Simulation summary

formula, symmetry, method, remark, result
Tl2SnAs2S6, P-3, HSE06 with spin–orbit coupling, -, undoped carriers of each sign (900 K) 4.7e+15 per cm³
monoclinic Sn5TeSe4, C2/m, r²SCAN with spin–orbit coupling, "The undoped crystal's own electrons and holes change the coefficient by 10 μV/K or more up to 10¹⁸ per cm³ at 300 K, up to 10¹⁹ at 600 K and up to 10²⁰ at 900 K, and the second set's often at heavier doping and lower temperature too. Those values, of which some even have their sign reversed, hang on the gap, and on giving electrons and holes the same relaxation time. r2SCAN usually makes a gap too narrow. HSE06 gives these bands a gap of 0.14 eV", undoped carriers of each sign (300 K) 7.9e+17 per cm³; undoped carriers of each sign (600 K) 1e+19 per cm³; undoped carriers of each sign (900 K) 3.3e+19 per cm³